{"formula": "α-V3S", "xc": "r²SCAN", "energy of the highest-frequency phonon mode [meV]": 57}
{"formula": "sudburyite (PdSb)", "sg": "P63/mmc", "xc": "r²SCAN", "energy of the highest-frequency phonon mode [meV]": 26}